Calculated properties

Task: estimate the HISS result for Ga2Al2Te3SSe2 (P1, no. 1).
Answer: cell volume per atom 28.2 A^3/atom

Task: estimate the PBEsol result for Ir4As4TeSe3 (R3).
Answer: polycrystalline longitudinal sound velocity 5.271 km/s, transverse sound velocity vt of the polycrystalline aggregate 3.045 km/s and ΘD (elastic) 383.7 K